Simulation summary

DFT-r2SCAN gives carbon at an interstitial site in beta-trisilicon tetranitride [No. 176] (charge state 0, Cs symmetry) a bond length C-N (at the defect) of 1.405 Å and a net spin moment of 2 μB.